Calculated properties

With SCAN, we obtain for CoAgCuAl (Pmmm) (on the lattice of PtAgCuAl) a density of states within about 0.2 eV of the Fermi level of 0.326 states/eV per atom, a mean Fermi velocity of 7.492 10⁵ m/s, a spin polarisation near the Fermi level of -8.62 % and a largest spin moment on one atom of 1.827 μB. Calculations on Sn$_2$TiTe$_6$ (C2/m) with HSE06+D3(BJ) (remark: doubtful: it includes the strain energy of another functional's geometry) yield a formation energy of -0.30 eV/atom.